We ran r2SCAN on an arsenic-on-gallium antisite defect in ZB GaAs (charge 0, atom: As with 4 As at 2.57 to 2.61 Å, part of the defect) and found that its As Bader charge q (ground state) is 0.23 e and its defect-induced change in the Bader charge on arsenic is 0.90 e.